Compound  Case  Theory  Remark  Lower limit of log10 of the uptake-rate ratio Cu(111)/SiOCH at 150 °C  Upper limit of log10(R_Cu(111)/R_SiOCH) for uptake at 150 °C
bare Cu(111) versus methylated amorphous SiO2 (a model of SiOCH), with 2.8 Si-CH3 and 1.4 OH per nm²  initial uptake of bis(ethylcyclopentadienyl)ruthenium after the inhibitor 2,2,6,6-tetramethyl-3,5-heptanedione (enol) (100 Pa; a full layer wherever it stays), precursor at 10 Pa  transition-state theory on r2SCAN+rVV10 (no better than guessing on published processes)  this method missed its lab check on sticking probabilities; first steps on ideal surfaces, not a film's selectivity; one patch of a glass that a learned potential made; the limits are for a further step that takes 1 s or no time; the slab may have a lower form; this approach missed its lab check on selectivity; uptake on Cu(111) may be too high; uptake on SiOCH may be too high  7.4  11.3